First-principles data

- trigonal KGeO6I (P312, trigonal), (11-20)-oriented surface, 7.6 Å thin film: LDA conduction band minimum below the vacuum level 5.62 eV
- rhombohedral NdAlH6 (R-3m, rhombohedral), (11-20)-oriented surface, 6.3 Å thin film: HSE06 (remark: doubtful: this k-mesh is coarse for a metal) conduction band minimum below the vacuum level 2.81 eV
- Pb2CdSn2S5 (R-3m), (11-20) surface, 4.1 Å film: r²SCAN conduction band minimum below the vacuum level 3.12 eV
- CsHg2InSe4 (I222), (100) surface, 13.7 Å film: HSE12 conduction band minimum below the vacuum level 3.22 eV